{"formula": "dangling bond on an N atom bonded to two Si, near the Si₃N₄–Si(001) interface", "case": "0.1 Å into the Si from interface 2", "xc": "HSE06 hybrid DFT", "remark": "one site in one model; shallow levels aren't counted", "preferred charge state for a Fermi level at the Si valence-band edge [e]": 0.00, "stable charge state with the Fermi level at the conduction band minimum of Si [e]": -1}
{"formula": "Si dangling bond (backed by two Si and one O) near the interface of SiO2 on Si(001) under 1.5% biaxial compression", "case": "0.8 Å into the Si from interface 2", "xc": "r2SCAN meta-GGA", "remark": "one site in one model; shallow levels aren't counted", "preferred charge state for a Fermi level at the Si valence-band edge [e]": 1, "stable charge state with the Fermi level at the conduction band minimum of Si [e]": 0.00}
{"formula": "an N vacancy near the interface of Si2N2O on Si(001)", "case": "1.7 Å into the amorphous Si2N2O from interface 2, at a site bonded to 3 Si", "xc": "r2SCAN meta-GGA", "remark": "one site in one model; shallow levels aren't counted; a nearby site is lower; a lower state of another sort isn't counted", "preferred charge state for a Fermi level at the Si valence-band edge [e]": 1, "stable charge state with the Fermi level at the conduction band minimum of Si [e]": 0.00}
{"formula": "near-interface Si dangling bond with three Si neighbours in Hf₀.₅Zr₀.₅O₂/SiO₂/Si(001)", "case": "0.6 Å into the Si from interface 1, the upper (001) face of Si against SiO2", "xc": "r2SCAN meta-GGA", "remark": "one site in one model; shallow levels aren't counted", "preferred charge state for a Fermi level at the Si valence-band edge [e]": 0.00, "stable charge state with the Fermi level at the conduction band minimum of Si [e]": -1}
{"formula": "near-interface O vacancy in HfSiO₄/Si(001)", "case": "5.7 Å into the amorphous HfSiO4 from interface 2, the lower (001) face of Si against HfSiO4, at a site bonded to 2 Si", "xc": "HISS", "remark": "one site in one model; shallow levels aren't counted; a lower structure may be missing", "preferred charge state for a Fermi level at the Si valence-band edge [e]": 2, "stable charge state with the Fermi level at the conduction band minimum of Si [e]": 0.00}
{"formula": "interstitial H near the interfaces of the Si(001)/SiO₂/ZrO₂ stack", "case": "6.5 Å into the Si from interface 1, the upper (001) face of Si against SiO2, bonded to 2 Si at charge +1, bonded to 1 Si at charge -1", "xc": "r2SCAN meta-GGA", "remark": "one site in one model; shallow levels aren't counted; its depth differs with its charge", "preferred charge state for a Fermi level at the Si valence-band edge [e]": 1, "stable charge state with the Fermi level at the conduction band minimum of Si [e]": -1}
{"formula": "interstitial H near the interface of Al2O3 on Si(001)", "case": "0.2 Å into the Si from interface 2, the lower (001) face of Si against Al2O3, bonded to 1 O at charge +1, bonded to 1 Si at charge -1", "xc": "r2SCAN meta-GGA", "remark": "one site in one model; shallow levels aren't counted; its depth differs with its charge", "preferred charge state for a Fermi level at the Si valence-band edge [e]": 1, "stable charge state with the Fermi level at the conduction band minimum of Si [e]": -1}
{"formula": "near-interface N vacancy in Si₄O₅N₂/Si(001)", "case": "0.6 Å into the Si from interface 1, at a site bonded to 3 Si", "xc": "HISS", "remark": "one site in one model; shallow levels aren't counted; the carrier is trapped on other atoms nearby", "preferred charge state for a Fermi level at the Si valence-band edge [e]": 1, "stable charge state with the Fermi level at the conduction band minimum of Si [e]": -1}
{"formula": "near-interface Si vacancy in HfO₂/Si(001)", "case": "8.5 Å into the Si from interface 1, the upper (001) face of Si against HfO2, at a site bonded to 4 Si", "xc": "TASK", "remark": "one site in one model; shallow levels aren't counted; the defect moves or rebonds away from this site", "preferred charge state for a Fermi level at the Si valence-band edge [e]": 0.00, "stable charge state with the Fermi level at the conduction band minimum of Si [e]": -2}